r2SCAN + spin-orbit coupling gives AgBr4Cu2Tl in I222 a hole-band spin splitting of 1 meV, a coefficient α of the SOC-induced valence-band spin splitting of 0.06 eV Å, a spin-splitting energy ΔE (CB) of 940 meV and a conduction-band spin-splitting coefficient α of 2.0 eV Å.